| Formula | Case | Functional | Remark | Result |
|---|---|---|---|---|
| amorphous Si$_3$N$_4$ with 4.3×10¹⁴ cm⁻² NH$_2$ and 4.3×10¹⁴ cm⁻² NH | reaction [C4H7O2]* + Ru(tmm)(CO)3 → [C4H7O2]Ru(tmm)(CO)2* + CO (Ru(tmm)(CO)3 = tricarbonyl(trimethylenemethane)ruthenium) at a full inhibitor layer of butanoic acid (bound by nPrCOOH + NH2* → C4H7O2* + NH3; 4.3 per nm²), 1.16 nm² cell, gas at 10 Pa | transition-state theory on r²SCAN+rVV10 | not checked against measurements; its edge-sharing tetrahedra may be unusually reactive; one patch of a glass that a learned potential made; the slab has a lower form; with estimated vibrations | Arrhenius E$_a$ of the reaction from the adsorbed state at 250 °C 2.25 eV; log10 A (s⁻¹), reaction from the adsorbed state, 250 °C 13.5; base-10 logarithm of the unimolecular rate constant from the adsorbed state in s⁻¹ at 250 °C -8.3; log10 of the backward rate constant (s⁻¹) at 250 °C 12.0; log10 of the reaction probability at 250 °C -21.5 |
| amorphous SiO2 with 4.1 OH per nm² | reaction [C5H9O2]* + Ru(tmm)(CO)3 → [C5H9O2]Ru(tmm)(CO)2* + CO (Ru(tmm)(CO)3 = tricarbonyl(trimethylenemethane)ruthenium) at a full inhibitor layer of pivalic acid (bound by tBuCOOH + OH* → C5H9O2* + H2O; 2.8 per nm²), 1.45 nm² cell, gas at 10 Pa | transition-state theory on ωB97M-V//r²SCAN+rVV10 | not checked against measurements; an unconfirmed saddle; one patch of a glass that a learned potential made; the slab has a lower form; with estimated vibrations | Arrhenius E$_a$ of the reaction from the adsorbed state at 250 °C 1.95 eV; base-10 logarithm of the unimolecular rate constant from the adsorbed state in s⁻¹ at 250 °C -6.9; log10 of the backward rate constant (s⁻¹) at 250 °C 8.4; log10 of the reaction probability at 250 °C -18.5 |